{"compound": "Y2Au3ZnAl4", "space_group": "P-4m2, #115", "method": "r2SCAN meta-GGA", "theoretical Eg (with SOC) [eV]": 0.00}
{"compound": "Ni3RuPt", "space_group": "P-1, #2", "method": "r2SCAN meta-GGA", "theoretical Eg (with SOC) [eV]": 0.00}
{"compound": "TaNiS5", "space_group": "Cmcm, #63", "method": "HSE06 hybrid DFT", "theoretical Eg (with SOC) [eV]": 0.00}
{"compound": "SrCoIrO6", "space_group": "P312, #149", "method": "r2SCAN+U", "theoretical Eg (with SOC) [eV]": 0.00}
{"compound": "Sc6NiSb2", "space_group": "P-62m, #189", "method": "r2SCAN meta-GGA", "theoretical Eg (with SOC) [eV]": 0.00}
{"compound": "InRh3Te5", "space_group": "P2/m, #10", "method": "HSE06 hybrid DFT", "theoretical Eg (with SOC) [eV]": 0.00}
{"compound": "Sc3HfCu4", "space_group": "R-3m, #166", "method": "r2SCAN meta-GGA", "theoretical Eg (with SOC) [eV]": 0.00}
{"compound": "ordered Cr2Sn0.5Ge0.5C", "space_group": "P-6m2, #187", "method": "r2SCAN meta-GGA", "theoretical Eg (with SOC) [eV]": 0.00}
{"compound": "ordered Ba0.75Sr0.25MoO4", "space_group": "P1, #1", "method": "HSE06 hybrid DFT", "theoretical Eg (with SOC) [eV]": 5.48}
{"compound": "Ca2AgSb", "space_group": "Fm-3m", "method": "HSE06 hybrid DFT", "theoretical Eg (with SOC) [eV]": 0.07}
{"compound": "Ca2CoPtO6", "space_group": "P-1, #2", "method": "r2SCAN+U", "theoretical Eg (with SOC) [eV]": 0.00}
{"compound": "Gd4CoAt5", "space_group": "P-1, #2", "method": "r2SCAN+rVV10", "theoretical Eg (with SOC) [eV]": 0.00}
{"compound": "Te2Se", "space_group": "Cmcm, #63", "method": "r2SCAN+rVV10", "theoretical Eg (with SOC) [eV]": 0.00}
{"compound": "BaBi2O5", "space_group": "Cmcm, #63", "method": "HSE06 hybrid DFT", "theoretical Eg (with SOC) [eV]": 0.00}
{"compound": "Ca3Pd2Au2Ge4", "space_group": "Immm", "method": "r2SCAN meta-GGA", "theoretical Eg (with SOC) [eV]": 0.00}
{"compound": "V4SiSb2", "space_group": "I4/mcm, #140", "method": "r2SCAN meta-GGA", "theoretical Eg (with SOC) [eV]": 0.00}
{"compound": "La3Co2Sn4", "space_group": "C2/m, #12", "method": "r2SCAN meta-GGA", "theoretical Eg (with SOC) [eV]": 0.00}
{"compound": "LaAu2GaAl4", "space_group": "P4/nmm", "method": "r2SCAN meta-GGA", "theoretical Eg (with SOC) [eV]": 0.00}
{"compound": "Cu2ScTe3", "space_group": "C2/m", "method": "r2SCAN+rVV10", "theoretical Eg (with SOC) [eV]": 0.00}
{"compound": "Ca2Pd3PtAs4", "space_group": "P-4m2, #115", "method": "HSE06 hybrid DFT", "theoretical Eg (with SOC) [eV]": 0.00}
{"compound": "Ti8Ir2Ga", "space_group": "C2/m, #12", "method": "r2SCAN meta-GGA", "theoretical Eg (with SOC) [eV]": 0.00}
{"compound": "ordered Cs0.5K0.375Na0.125Br", "space_group": "R-3m, #166", "method": "HSE06 hybrid DFT", "theoretical Eg (with SOC) [eV]": 5.24}
{"compound": "MgAu14Ge", "space_group": "Amm2", "method": "r2SCAN meta-GGA", "theoretical Eg (with SOC) [eV]": 0.00}
{"compound": "La2RhPt3Zn4", "space_group": "P-4m2", "method": "r2SCAN meta-GGA", "theoretical Eg (with SOC) [eV]": 0.00}
{"compound": "Na4Sc3AlO8", "space_group": "R-3m, #166", "method": "HSE06 hybrid DFT", "theoretical Eg (with SOC) [eV]": 5.58}
{"compound": "BaCu5AuP2", "space_group": "P4/mmm, #123", "method": "HSE06 hybrid DFT", "theoretical Eg (with SOC) [eV]": 0.00}
{"compound": "BaAgSn2S6", "space_group": "C2/c, #15", "method": "HSE06 hybrid DFT", "theoretical Eg (with SOC) [eV]": 0.00}
{"compound": "Cs3Tl2I2Br5", "space_group": "I4/mmm, #139", "method": "r2SCAN+rVV10", "theoretical Eg (with SOC) [eV]": 0.00}
{"compound": "UPdGa", "space_group": "P-62m, #189", "method": "r2SCAN meta-GGA", "theoretical Eg (with SOC) [eV]": 0.00}
{"compound": "SrPd2Sn2", "space_group": "C2/m, #12", "method": "r2SCAN meta-GGA", "theoretical Eg (with SOC) [eV]": 0.00}
{"compound": "LiLaPt2Ge2", "space_group": "P-3m1, #164", "method": "r2SCAN meta-GGA", "theoretical Eg (with SOC) [eV]": 0.00}
{"compound": "NiMnFeTe3", "space_group": "P2_1/m, #11", "method": "r2SCAN+rVV10", "theoretical Eg (with SOC) [eV]": 0.00}